When La3In5O12 (Ia-3d) (ion: Ag, by: interstitial, directions: 1) is calculated with r²SCAN (on a learned potential's structures, which DFT didn't relax again where its forces were small, with any size correction from that potential's own relaxations), the migration barrier for interstitial Ag along the easiest path is 0.463 eV.